At the HSE06 level, a mercury-for-titanium substitution in antiferrodistortive SrTiO3 (net spin 0 μB at charge +2 and 1 μB at charge +1) (remark: one charge is never the lowest (negative U); depends on the cell's size; may include a distortion of the host itself; such values missed their lab check) shows a relaxation energy (charge +2, from the geometry of charge +1) of 1.09 eV, a Huang Rhys factor (charge +2, from the geometry of charge +1) of 21, an effective phonon energy (charge +2, along the +2/+1 configuration coordinate) of 45 meV, a relaxation energy (charge +1, from the geometry of charge +2) of 1.27 eV, a Huang Rhys factor (charge +1, from the geometry of charge +2) of 23 and an effective phonon energy (charge +1, along the +2/+1 configuration coordinate) of 49 meV.
According to r2SCAN ΔSCF on r2SCAN+rVV10 geometries, a Cl atom (bonded to 4 Cu of the surface) of reacted SiCl4 (split into Cl3Si (on Cu) and Cl (on Cu)) on pristine Cu(100) (coverage 0.99 per nm²) (remark: its lab check passed, but had no case like this; other products may be lower) has a core-level Cl 2p3/2 binding energy (from the Fermi level, calibrated to one measured line) of 198.69 eV.
At the HISS level, nitrogen substituting for silicon with added hydrogen close to the interface between HfO2 and Si(001) (2.1 Å into the Si from interface 1, the upper (001) face of Si against HfO2) (remark: one site in one model; a metastable level in HSE06; its depth differs with its charge; the same calculation in HSE06 missed its lab check) shows a transition level above valence band of Si (+2/+1) of 1.02 eV.
According to r2SCAN with semicore states, an In atom (bonded to 5 O at 2.06 to 2.32 Å) in amorphous In-Ga-Zn oxide (In:Ga:Zn = 3:1:1) (defect-free, quenched sample 8) (remark: such values missed their lab check, which had only other elements; a learned potential made the glass; the sign means little, as η is near 1) has a quadrupole coupling C_Q of ¹¹⁵In of -117 MHz.
At the TASK on r2SCAN geometries level, Ga-doped ZnTe (F-43m, 6.25% of Zn sites substituted, 1.1×10²¹ cm⁻³) (periodic array of neutral dopants, at the undoped r2SCAN+rVV10 lattice, no spin-orbit coupling) (remark: not checked against measurements) shows a magnetic moment per dopant of 1 μB, a magnetic moment on Ga of 0.32 μB and a magnetic moment on Ga's neighbors of 0.38 μB.
According to r2SCAN ΔSCF on HSE06 geometries, an O atom (bonded to 2 Ge at 1.74 to 1.75 Å with an angle of 135°; 2.6 Å from the defect's centre; 2.8 Å into the amorphous GeO2 from the interface) at an O vacancy (charge 0; 2.6 Å into the amorphous GeO2 from the interface) in a stack of GeO2 film on the Ge(001) substrate (remark: atoms' shifts narrowly missed their lab check; one small model of the interface) has a core-level O 1s binding-energy shift (relative to the same atom without the defect) of 0.19 eV.
According to PBEsol on HSE06 geometries, a rhodium interstitial in GaN (charge +1, spin 1, about C3v symmetry, nucleus: N with 4 Ga at 1.94 to 1.95 Å, 5.52 Å from the atom with the most spin, mean of 3 alike) has an isotropic ¹⁴N hyperfine coupling a of 1.65 MHz, an axial ¹⁴N hyperfine coupling b (A∥ = a + 2b) of 0.23 MHz, a quadrupole coupling eQVzz/h of ¹⁴N of 0.05 MHz and a net spin on the atom (in its Voronoi cell) of 0.010 electrons.
At the rev-vdW-DF2 level, the band of the umbrella of CH3 bonded to Si (3 modes per cell) at the reacting site before the step O-SiMe3* + MgCp2 → O-Mg(C5H5)* + Si(C5H5)Me3 (earlier: SiMe3(NMe2) binds at O-H and loses NMe2 as HNMe2) on α-cristobalite SiO2(101) with a single-silanol density of 4.9 nm⁻² (1.6 nm² cell) (remark: not checked against measurements) shows an infrared intensity (per cell, field normal to the surface) of 16 km/mol.
According to ωB97M-V//r2SCAN+rVV10, the reaction O-H* + InMe3 → O-InMe2* + CH4 (first ligand exchange) on Ge(100) (2×1) dimer surface, one OH and one H per dimer, OH on the same-side atom of successive dimers (1.28 nm² cell) (remark: r2SCAN+rVV10 missed its lab check on barriers) has an activation barrier (from the adsorbed state) of 1.03 eV, a transition-state energy (relative to the separated reactants) of -0.08 eV, a reverse barrier (from the adsorbed products) of 1.74 eV and an overall barrier (largest rise from any state to a later one, desorption included) of 1.03 eV.
According to LC-ωPBE-D3(BJ)/SMD//B3LYP-D4, the aqueous cleavage of the Ge-Ge bond of GeH(GeH3)2-GeH3 (a cluster model of germanium) by acid hydrolysis with H3O⁺ (3 further explicit waters, etchant at 1 mol/L, dissociative path) (remark: this method missed its lab check; the change with temperature is unreliable; ωB97M-V's barriers for Ge and SiGe are far above those from measured etch rates) has a log10 of the Eyring rate per bond in s⁻¹ (80 °C, 1 mol/L of etchant) of -17.7 and a log10 of the Eyring rate per bond in s⁻¹ (160 °C, 1 mol/L of etchant) of -13.7.
At the HSE06 level, a hydrogen interstitial in MgZn3Se4 (No. 215) (an ordered alloy, with the pure elements as reservoirs) (remark: a lower state may be missing; not checked against measurements) shows a formation energy with Fermi level in mid gap of 1.16 eV, a most stable charge with Fermi level in mid gap of 1 e, a formation energy with Fermi level at valence band top (charge +1) of -0.16 eV and a formation energy with Fermi level at valence band top (charge -1) of 3.44 eV.
At the r2SCAN on r2SCAN+rVV10 geometries level, W(Hf) substitutional point defect at the 180° domain wall with (100) wall plane in FE orthorhombic Pca2_1 HfO2 (with the tetragonal pattern reversed and the polar layers in register, charge +2, defect at (0, 0, 0) of the non-polar parent's cell, one defect per 51 Å² of wall) (remark: not checked against measurements; uncorrected for its images' field, which can attract the wall) shows a binding energy to the wall (positive if they attract) of 0.160 eV and a size of its energy difference between the two domains of 0.003 eV.